[HSE] V2CeBaO8 [P-3m1]: theoretical band-gap energy = 3.68 eV
[r²SCAN] Zn4Ti3 [R-3]: theoretical band-gap energy = 0.00 eV
[HSE] C14H11NO2 [P-1]: theoretical band-gap energy = 3.56 eV
[HSE] V2CrScO6 [P1]: theoretical band-gap energy = 2.80 eV
[HSE] Cu3AgSe3 [R-3]: theoretical band-gap energy = 0.00 eV
[r²SCAN] Mg16PdAl12 [R3m]: theoretical band-gap energy = 0.00 eV
[r2SCAN+U] VC2O6 [P2_1/c]: theoretical band-gap energy = 1.11 eV
[r²SCAN] IrRhTi2 [Fm-3m]: theoretical band-gap energy = 0.00 eV